{"compound": "In2BiSb", "space_group": "P-4m2, No. 115", "method": "revTPSS", "remark": "doubtful: it includes the strain energy of another functional's geometry", "InSb–InBi mixing energy (F-43m endmembers as reference) [meV per atom]": 5.198}